{"compound": "Zn3Sn2O7", "space_group": "Cmc21", "method": "r2SCAN meta-GGA", "modulus of rigidity [GPa]": 79.2, "modulus of elasticity [GPa]": 208, "Poisson's ratio σ": 0.31, "mass density [g/cc]": 6.82, "inverse volume compressibility [GPa]": 183, "universal elastic anisotropy index": 0.07}
{"compound": "HBO2", "space_group": "P21/c", "method": "r2SCAN+rVV10", "modulus of rigidity [GPa]": 25.8, "modulus of elasticity [GPa]": 61.1, "Poisson's ratio σ": 0.19, "mass density [g/cc]": 2.17, "inverse volume compressibility [GPa]": 23.3, "universal elastic anisotropy index": 6.3, "experiment": "density = 2.045 g/cm³ (monoclinic, single crystal)"}
{"compound": "SrPdGe", "space_group": "P2₁3, No. 198", "method": "r2SCAN meta-GGA", "modulus of rigidity [GPa]": 17.9, "modulus of elasticity [GPa]": 49.4, "Poisson's ratio σ": 0.38, "mass density [g/cc]": 6.06, "inverse volume compressibility [GPa]": 67.9, "universal elastic anisotropy index": 1.4}
{"compound": "Pr₅Ru₃Al₂", "space_group": "I2₁3, No. 199", "method": "r2SCAN meta-GGA", "modulus of rigidity [GPa]": 31.0, "modulus of elasticity [GPa]": 82.1, "Poisson's ratio σ": 0.32, "mass density [g/cc]": 7.23, "inverse volume compressibility [GPa]": 77.2, "universal elastic anisotropy index": 0.05}